Calculated properties

compound  symmetry  case  theory  remark  result
TaV4Mo5  P4/mmm  -  HSE06  -  density of states within about 0.2 eV of the Fermi level 0.633 states/eV per atom
rhombohedral PdAu2(10-11)  #166  d_slab = 13.5 Å  PBEsol  doubtful  density of states within about 0.2 eV of the Fermi level 0.495 states/eV per atom
tetragonal HfIr8(110)  #139  d_slab = 11.6 Å  PBEsol  -  density of states within about 0.2 eV of the Fermi level 1.287 states/eV per atom
tetragonal Hf3Zn2(110)  #123  d_slab = 4.6 Å  r2SCAN+SOC  -  density of states within about 0.2 eV of the Fermi level 0.988 states/eV per atom
Au3InSb2  I4/mmm  (110) surface, 11.2 Å film  r²SCAN  -  density of states within about 0.2 eV of the Fermi level 0.443 states/eV per atom
tetragonal MgLaIrGe2(100)  #119  d_slab = 6.2 Å  PBEsol  -  density of states within about 0.2 eV of the Fermi level 0.752 states/eV per atom
hexagonal SrRuGe3(11-20)  #194  d_slab = 9.2 Å  r²SCAN  -  density of states within about 0.2 eV of the Fermi level 0.499 states/eV per atom
tetragonal PdPb2(100)  #140  d_slab = 10.3 Å  HSE06  doubtful  density of states within about 0.2 eV of the Fermi level 0.513 states/eV per atom
Ni3Sn  I4/mmm  -  v2-sregTM  -  density of states within about 0.2 eV of the Fermi level 0.641 states/eV per atom; mean Fermi velocity 3.961 10⁵ m/s
orthorhombic La5RuSn2(010)  #55  d_slab = 12.5 Å  r²SCAN  -  density of states within about 0.2 eV of the Fermi level 0.928 states/eV per atom
tetragonal MgCo4Ge6(001)  #121  d_slab = 8.6 Å  LDA  doubtful: the average over energy may be far from the value at the Fermi level itself, and can even change the other way  density of states within about 0.2 eV of the Fermi level 0.403 states/eV per atom
SrAg5In  I-4m2  (100) surface, 10.8 Å film  HSEsol  doubtful  density of states within about 0.2 eV of the Fermi level 0.276 states/eV per atom
SrPdTe  P-6m2  -  r2SCAN+SOC  -  density of states within about 0.2 eV of the Fermi level 0.060 states/eV per atom
rhombohedral Sc4RhPd2Ag(10-10)  #166  d_slab = 4.0 Å  r2SCAN+D3(BJ)  -  density of states within about 0.2 eV of the Fermi level 0.747 states/eV per atom
tetragonal Nb3IrPt2  #123  -  PBEsol  -  density of states within about 0.2 eV of the Fermi level 0.656 states/eV per atom; shear modulus (Hill average) 128.2 GPa; Young's modulus (Hill average) 331.1 GPa; elastic constant C11 486.1 GPa; elastic constant C12 115.2 GPa; elastic constant C13 176.2 GPa
hexagonal SrZn2(11-20)  #191  d_slab = 11.1 Å  HSE06  -  density of states within about 0.2 eV of the Fermi level 0.591 states/eV per atom